Simulation summary

CsTaI6 (R-3) by HSE06 with spin-orbit coupling -> share of Rashba's pattern in the conduction edge's spins in HSE06 0.0 %, valley splitting of the valence edge in HSE06 0.000 meV, excess of the least direct gap over the band gap with spin-orbit coupling in HSE06 0.07 eV